Computed values

C_i near the interface of nitrided SiO₂ with polar-face 4H-SiC, 0.4 Å into the 4H-SiC from interface 1, the Si face, (0001), of 4H-SiC against nitrided SiO2, bonded to 4 Si at charge +2, bonded to 4 Si at charge -2; DFT-HSE06 (remark: one site in one model; the defect moves or rebonds away from this site; a charge may be bound only by the small cell; its depth differs with its charge; this method missed its lab check); thermodynamic transition level ε(+2/+1) relative to the 4H-SiC valence band maximum 0.60 eV; E_CBM − ε(+2/+1) in 4H-SiC 2.53 eV; trap energy E_T − E_V for the +2/+1 transition, with respect to the a-SiO₂ valence band 3.12 eV; trap level (+2/+1) below E_C of a-SiO₂ 4.35 eV